Calculated properties

| Formula | System | Method | Remark | Harmonic vibrational wavenumber ν̃ [cm^-1] |
|---|---|---|---|---|
| Ge(001)-2×1 with all other surface sites capped by H | band of the twist of BH2 bonded to two Ge (mixed with the wag of H bonded to B and Ge; one mode per cell) at the reacting site after the step B2H6(g) → BH3* + BH3(g) (at the two atoms of one dimer (bare Ge and bare Ge)), 2.6 nm² cell | rev-vdW-DF2 | the product may have lower forms | 931 |